{"compound": "C₆H₈ClN₃O₂", "space_group": "No. 14", "method": "r²SCAN+rVV10", "2p-projected electron count per N site in the occupied bands": 2.9, "VBM-referenced center of mass of the occupied N 2p partial DOS [eV]": -5.27, "3p-projected electron count per Cl site in the occupied bands": 5.2, "VBM-referenced center of mass of the occupied Cl 3p partial DOS [eV]": -2.48}
{"compound": "CsKSnF₄", "space_group": "No. 107", "method": "r²SCAN+rVV10", "5p-projected electron count per Sn site in the occupied bands": 1.0, "VBM-referenced center of mass of the occupied Sn 5p partial DOS [eV]": -3.45, "2p-projected electron count per F site in the occupied bands": 5.7, "VBM-referenced center of mass of the occupied F 2p partial DOS [eV]": -3.55}
{"compound": "Sc₂Zr₃Fe₂", "space_group": "No. 12", "method": "r²SCAN", "3d-projected electron count per Sc site in the occupied bands": 1.8, "DOS-weighted average of E − EF over occupied Sc 3d states [eV]": -1.37, "4d-projected electron count per Zr site in the occupied bands": 3.2, "DOS-weighted average of E − EF over occupied Zr 4d states [eV]": -1.73, "3d-projected electron count per Fe site in the occupied bands": 6.9, "DOS-weighted average of E − EF over occupied Fe 3d states [eV]": -1.87}
{"compound": "Sc₂Zr₃Ni₂", "space_group": "No. 12", "method": "r²SCAN", "3d-projected electron count per Sc site in the occupied bands": 1.8, "DOS-weighted average of E − EF over occupied Sc 3d states [eV]": -1.34, "4d-projected electron count per Zr site in the occupied bands": 3.2, "DOS-weighted average of E − EF over occupied Zr 4d states [eV]": -1.72, "3d-projected electron count per Ni site in the occupied bands": 8.8, "DOS-weighted average of E − EF over occupied Ni 3d states [eV]": -2.50}
{"compound": "BaNiPu₂N₄", "space_group": "No. 63", "method": "r²SCAN", "5f-projected electron count per Pu site in the occupied bands": 5.0, "DOS-weighted average of E − EF over occupied Pu 5f states [eV]": -1.59, "2p-projected electron count per N site in the occupied bands": 3.9, "DOS-weighted average of E − EF over occupied N 2p states [eV]": -3.24}
{"compound": "Hf₂Ni₃Ga₅", "space_group": "No. 36", "method": "r²SCAN", "5d-projected electron count per Hf site in the occupied bands": 3.1, "DOS-weighted average of E − EF over occupied Hf 5d states [eV]": -2.71, "3d-projected electron count per Ni site in the occupied bands": 8.8, "DOS-weighted average of E − EF over occupied Ni 3d states [eV]": -2.26, "4s-projected electron count per Ga site in the occupied bands": 1.1, "DOS-weighted average of E − EF over occupied Ga 4s states [eV]": -7.05}
{"compound": "La₆Ge₂NS", "space_group": "No. 14", "method": "r²SCAN+rVV10", "4p-projected electron count per Ge site in the occupied bands": 3.0, "DOS-weighted average of E − EF over occupied Ge 4p states [eV]": -1.67, "2p-projected electron count per N site in the occupied bands": 3.9, "DOS-weighted average of E − EF over occupied N 2p states [eV]": -3.04, "3p-projected electron count per S site in the occupied bands": 4.5, "DOS-weighted average of E − EF over occupied S 3p states [eV]": -4.41}
{"compound": "PbRhPuO₆", "space_group": "No. 163", "method": "r²SCAN+U", "6s-projected electron count per Pb site in the occupied bands": 1.8, "VBM-referenced center of mass of the occupied Pb 6s partial DOS [eV]": -5.68, "6p-projected electron count per Pb site in the occupied bands": 0.8, "VBM-referenced center of mass of the occupied Pb 6p partial DOS [eV]": -4.01, "4d-projected electron count per Rh site in the occupied bands": 7.1, "VBM-referenced center of mass of the occupied Rh 4d partial DOS [eV]": -2.74}
{"compound": "Cs₂CaMgAs₂", "space_group": "No. 115", "method": "r²SCAN+rVV10", "5p-projected electron count per Cs site in the occupied bands": 6.0, "VBM-referenced center of mass of the occupied Cs 5p partial DOS [eV]": -9.14, "4s-projected electron count per As site in the occupied bands": 1.8, "VBM-referenced center of mass of the occupied As 4s partial DOS [eV]": -8.83, "4p-projected electron count per As site in the occupied bands": 4.9, "VBM-referenced center of mass of the occupied As 4p partial DOS [eV]": -0.69}
{"compound": "Cs₂U₃Po₂O₁₄", "space_group": "No. 2", "method": "r²SCAN", "6p-projected electron count per Po site in the occupied bands": 1.8, "VBM-referenced center of mass of the occupied Po 6p partial DOS [eV]": -4.02, "2p-projected electron count per O site in the occupied bands": 4.6, "VBM-referenced center of mass of the occupied O 2p partial DOS [eV]": -2.21}
{"compound": "C₁₃H₁₃FO₄", "space_group": "No. 4", "method": "r²SCAN+rVV10", "2p-projected electron count per C site in the occupied bands": 2.7, "VBM-referenced center of mass of the occupied C 2p partial DOS [eV]": -4.87, "1s-projected electron count per H site in the occupied bands": 0.7, "VBM-referenced center of mass of the occupied H 1s partial DOS [eV]": -5.32, "2p-projected electron count per O site in the occupied bands": 4.5, "VBM-referenced center of mass of the occupied O 2p partial DOS [eV]": -3.68}
{"compound": "TlMgMnCl₆", "space_group": "No. 147", "method": "r²SCAN+U+rVV10", "6s-projected electron count per Tl site in the occupied bands": 1.5, "VBM-referenced center of mass of the occupied Tl 6s partial DOS [eV]": -3.89, "6p-projected electron count per Tl site in the occupied bands": 1.0, "3d-projected electron count per Mn site in the occupied bands": 5.2, "VBM-referenced center of mass of the occupied Mn 3d partial DOS [eV]": -2.74, "3p-projected electron count per Cl site in the occupied bands": 5.6}